- amorphous InGaZnO4 of low density (4.75 g/cm³), Ga atom (bonded to 4 O; 3.97 Å from the defect) at an O vacancy holding two H (charge 0; as two H on metals; the missing O was bonded to 2 In and 1 Ga; nearest metals Ga at 1.7 Å, In at 2.0 Å, In at 2.4 Å, Ga at 3.3 Å and Zn at 3.8 Å): r²SCAN (remark: such values missed their lab check; a learned potential made the glass) C_Q(⁷¹Ga) 18.3 MHz, EFG asymmetry parameter η 0.88
- reaction Sc(CH3C(CH2)CH3)Cp2* → ScCp2* + CH3C(CH2)CH3* on Al/Sc-terminated Al3Sc(111): RPBE//rev-vdW-DF2 (remark: this method puts whole depositions too far uphill) energy change of the surface reaction, each species adsorbed on its own -0.38 eV
- bare monoclinic ZrO2(-111), Br atom (bonded to Zr of the surface) of reacted HBr (split into Br (on Zr) and H (on O)), coverage 0.75 per nm²: r2SCAN+rVV10 (remark: other products may be lower) Br–Zr(surf) bond length 2.76 angstrom, vertical distance above the highest heavy atom of the adsorbate-free surface 1.1 angstrom
- an O vacancy with added 2 F near the interface of Al2O3 on Al0.25Ga0.75N(0001), 1.1 Å into the amorphous Al2O3 from interface 2, the N face, (000-1), of Al0.25Ga0.75N against Al2O3: HSE (remark: one site in one model; a nearby site is lower; a lower state of another sort isn't counted; a lower structure may be missing; not checked against measurements) binding energy (positive if bound) relative to 2 free F atoms (Fermi level at the VBM of Al0.25Ga0.75N) 6.88 eV
- gaseous AlCl3(PH3), name: trichloro(phosphine)aluminium: r2SCAN-D4//ωB97X-D3(BJ) (remark: not checked against measurements) vertical ionization energy 10.24 eV, adiabatic EA 0.91 eV, anion vertical detachment energy 2.14 eV
- the Si adatom on Si-terminated CsCl-type OsSi(111), ideal cut, lowest-energy termination: r²SCAN (remark: not checked against measurements; this ideal face wouldn't be stable in equilibrium; uses lower magnetic states in which it wasn't relaxed) Vineyard prefactor 5.7 THz, magnitude of the imaginary frequency along the reaction coordinate at the barrier top 1.2 THz
- amorphous ternary oxide containing indium and gallium in a mole ratio of 1 to 1, Ga atom (bonded to 4 O at 1.83 to 1.94 Å), defect-free, melt-quenched sample 1: HSE06 on r2SCAN geometries (remark: such values missed their lab check; a learned potential made the glass) C_Q(⁷¹Ga) 13.3 MHz
- freestanding (001)-oriented monoclinic HfO2 (P21/c) thin film with a thickness of 6 cation layers, HCl adsorbed on both faces, 2 per 26 Å² on each: one-shot HSE06 on r2SCAN+rVV10 orbitals and geometries (remark: not checked against measurements; sensitive to the arrangement of H; the k-mesh can miss a band edge) EA (bulk band edge, mean of both faces) 3.94 eV
- Sr4Ti3O10 in the Ruddlesden-Popper structure, (001) film clamped to the lattice of SrVO3, space group Cmce: HSE06 on r2SCAN+rVV10 geometries (remark: not checked against measurements) theoretical bandgap energy 3.58 eV
- gaseous AsCl: ωB97M-V//PBE0-D3(BJ) ground-state 2S+1 3
- gas-phase Cl⁺ formation via e⁻ + PdCl → Pd + Cl⁺ + 2e⁻: ωB97M-V//ωB97X-D3(BJ) (remark: not checked against measurements) thermochemical threshold at 0 K 15.79 eV
- the reaction Mo(N(CH3)2)4* → Mo(CH3NCH2)(N(CH3)2)3* + H* on Mo(111): r2SCAN+rVV10//rev-vdW-DF2 (remark: this method puts whole depositions too far uphill) energy change of the surface reaction, each species adsorbed on its own -1.22 eV
- 3C-SiC, Ta_C, charge state +1, off-center Ta, free-carrier scattering neglected, defect concentration 1×10²⁰ cm⁻³: PBEsol (partly with r2SCAN force constants) + T-matrix and Boltzmann transport (remark: the same calculation in r2SCAN missed its lab check on dopants that give free carriers; the defect's scattering is probably a little low; may not be converged in the phonon mesh; from a small supercell, whose images affect the defect strongly) phononic thermal conductivity kph at 200 K 142 W m-1 K-1, phononic thermal conductivity kph at 400 K 101 W m-1 K-1, phononic thermal conductivity kph at 600 K 80.4 W m-1 K-1
- clean Si(001)-(2×1) capped with a single atomic layer of Sb, reaction Te (adatom) + Sb (top layer) → Te (top layer) + Sb (adatom) (incorporation of an adatom), lateral cell area of 2.36 nm²: r2SCAN+rVV10 mean Te–host bond length (Te as an adatom) 2.78 angstrom, mean Te-host bond distance (Te in the surface layer) 2.64 angstrom
- amorphous phase of In-Ga-Zn-O with 3:1:2 cation stoichiometry, O atom (bonded to 1 In and 2 Ga at 1.85 to 2.22 Å), defect-free, melt-quenched sample 1: r2SCAN with semicore states (remark: such values missed their lab check; a learned potential made the glass) ¹⁷O quadrupole coupling constant (C_Q) 6.13 MHz
- single Cu adatom at an A-type step on Cu(111) with Ag in every other edge site: GGA-PBEsol (remark: the same calculation in r2SCAN+rVV10 missed its lab check on metal adatoms; the added element's arrangement is assumed) Ead at the lower side of the step edge (isolated-atom reference, negative = stable) -3.704 eV
- reaction Pt(acac)* + H* → Pt* + Hacac* on Si-terminated PtSi(011) (axes b < a < c), Hacac: acetylacetone (enol), acac: acetylacetonate: optB88-vdW//rev-vdW-DF2 (remark: this method puts whole depositions too far uphill) energy change of the surface reaction, each species adsorbed on its own 1.02 eV
- fourth transition state in the aqueous cleavage of the Si-N bond of Si(NH2)F2-NHSiH3 (a cluster model of silicon nitride) by H3PO4, 3 further explicit waters, etchant at 1 mol/L, associative path; at this point: 2 H transfers: B3LYP-D4/C-PCM length of the Si–N bond to the leaving group 1.940 angstrom, magnitude of the imaginary vibrational frequency 524 cm^-1
- amorphous ternary oxide containing indium and zinc in a mole ratio of 1 to 3, Zn atom (bonded to 4 O; 3.32 Å from the defect) at interstitial H (charge -1; as a hydroxyl; nearest metals Zn at 2.2 Å, In at 2.4 Å, Zn at 2.5 Å, In at 2.6 Å and Zn at 2.6 Å): HSE06 on r2SCAN geometries (remark: such values missed their lab check; a learned potential made the glass; it may ionize in a larger cell; metals trap two of the electrons, and in HSE06 such forms are almost never as stable as charge +1; includes a lasting rearrangement of the glass) C_Q(⁶⁷Zn) -8.1 MHz
- Zr(NMe2)4 adsorbed on bare Co(0001), molecular adsorbate, areal density 0.68 nm⁻²: vdW-DF2 (remark: the same calculation in r2SCAN+rVV10 missed its lab check) energy of adsorption, negative when adsorption is favorable -1.08 eV
- Ge on In's site beside a vacancy of Se in free-standing monolayer InSe: HSE (remark: such values missed their lab check) (0/+) level relative to the valence band maximum 1.07 eV, (0/+) level's depth below the conduction band minimum 1.19 eV, (+1/0) charge transition level relative to the vacuum level -5.36 eV, (-/0) level relative to the valence band maximum 1.56 eV, (-/0) level's depth below the conduction band minimum 0.71 eV, (0/-1) charge transition level relative to the vacuum level -4.87 eV
- amorphous phase of In-Ga-Zn-O with 2:1:3 cation stoichiometry, In atom (bonded to 5 O; 3.78 Å from the defect) at an O vacancy (charge 0; the missing O was bonded to 2 In and 1 Zn; nearest metals Zn at 1.7 Å, In at 1.9 Å, In at 2.1 Å, In at 3.3 Å and Zn at 3.5 Å): r²SCAN (remark: not checked against measurements; a learned potential made the glass; it may ionize in a larger cell; with the core hole its sign may differ) initial-state In 1s core-level shift (CLS) from the mean In binding energy in the defect-free film -0.09 eV, initial-state In 1s core-level shift (CLS) from the same atom's binding energy in the pristine structure 0.05 eV
- HCl on Si-H-terminated α-cristobalite SiO2(101) (4.9 Si-H per nm²), molecular adsorbate, areal density 0.61 nm⁻²: r2SCAN+rVV10 (remark: not checked against measurements) energy of adsorption, negative when adsorption is favorable -0.26 eV
- hydroxylated (0001) surface of α-Al2O3 with a bridging OH density of 15.3 nm⁻², surface O atom (bonded to H and 2 Al, and to Hf of the adsorbate; donating 2 H bonds to O; level with the adsorbate-free surface's top heavy atom) beside the adsorbed product of the step O-H* + HfBr4 → O-HfBr3* + HBr, at a coverage of 0.73/nm²: PBEsol ΔSCF on r2SCAN+rVV10 geometries (remark: its lab check passed, but had no case like this; the product may have lower forms) O 1s BE (vs. E_vac of the adsorbate-free surface, one-point calibration to experiment) 536.26 eV, O 1s CLS relative to the substrate component 1.92 eV
- bixbyite In2O3, Mg_In, charge 0, spin 1/2, on the In site with 6 O at a mean 2.19 Å, about C2 symmetry, nucleus: In with 6 O at 2.12 to 2.24 Å, 4.45 Å from the atom with the most spin, mean of 2 alike: r2SCAN on HSE06 geometries (remark: a lower, rearranged state exists) CQ(¹¹⁵In) 135 MHz, spin density integrated over the atom's Voronoi cell 0.000 electrons
- gas-phase reaction [InF]2 → 2 InF: a collision-limit estimate on ωB97M-V//PBE0-D3(BJ) (remark: not checked against measurements) log10 of an upper bound on the high-pressure rate constant in s⁻¹ at 200 °C 1.5, log10 of an upper bound on the high-pressure rate constant in s⁻¹ at 300 °C 4.0, log10 of an upper bound on the high-pressure rate constant in s⁻¹ at 400 °C 5.9
- the gas-phase ion-pair formation e⁻ + CoCl2(PH3) → CoCl2⁻ + PH3⁺ + e⁻: CCSD(T)//ωB97X-D3(BJ) (remark: not checked against measurements) thermochemical threshold at 0 K 8.00 eV
- gas-phase dissociation RuMeCl2 → RuCl2 + CH3: PBE0-D3(BJ)//ωB97X-D3(BJ) (remark: not checked against measurements) BDE(0 K) 1.90 eV
- gas-phase reaction InMe2(vinyl) → InHMe2 + C2H2: ωB97M-V//PBE0-D3(BJ) (remark: not checked against measurements) heat of reaction at 298 K (ΔH, negative if exothermic) 157.4 kJ/mol, reaction Gibbs energy, ΔrG, at T = 298 K and p = 1 bar 118 kJ/mol, reaction Gibbs energy, ΔrG, at T = 500 K and p = 1 bar 89 kJ/mol, reaction Gibbs energy, ΔrG, at T = 700 K and p = 1 bar 59 kJ/mol
- the gas-phase dissociative electron attachment e⁻ + SiMe3Cl → SiMe2Cl⁻ + CH3: ωB97M-V//ωB97X-D3(BJ) (remark: not checked against measurements) thermochemical threshold at 0 K 2.44 eV
- elementary step CH3CHCH2* → CH2CHCH2* + H* at the Co/Si-terminated (110) surface of CoSi2: optB88-vdW//rev-vdW-DF2 (remark: the same calculation in rev-vdW-DF2 missed its lab check) ETS − EIS, with the adsorbed reactant as initial state 1.03 eV, saddle-point energy with respect to the gaseous reactant -0.42 eV
- diamond (C), Ag_C, charge state 0, 3 unpaired spins, defect concentration 1e20 cm⁻³: PBEsol (partly with r2SCAN force constants) + T-matrix and Boltzmann transport (remark: the same calculation in r2SCAN missed its lab check; leaves out scattering by the defect's spin or reorientation; from a small supercell, whose images affect the defect strongly) κ_lat at room temperature with the defects modeled as pure mass disorder 539 W m-1 K-1, lattice thermal conductivity at room temperature with defect scattering from force-constant changes only 823 W m-1 K-1